First-principles data

Formula & Theory & Remark & Further energy gain over its best ordinary site (at a site where it displaces an atom of the sheet, at coarser settings) [eV] \\
\hline
one O atom on free-standing graphene with a divacancy whose 4 rim atoms each carry one H & r2SCAN+rVV10 & not checked against measurements & 1.47 \\
one Si atom on free-standing monolayer h-BN with a six-atom hole (one ring) whose 6 rim atoms each carry one H & r2SCAN+rVV10 & not checked against measurements & 0.78 \\